We ran r2SCAN+rVV10 on SiMe3Cl adsorbed on bare monoclinic HfO2(-111) (intact molecule, surface coverage 0.76 nm^-2) (remark: at best metastable, as a reacted form is lower in r2SCAN+rVV10) and found that its shortest Cl_ads–Hf_surf bond distance is 2.95 Å, its largest change in d(Si–Cl) from the free to the adsorbed molecule is 0.047 Å and its largest change in d(Si–C) from the free to the adsorbed molecule is -0.012 Å.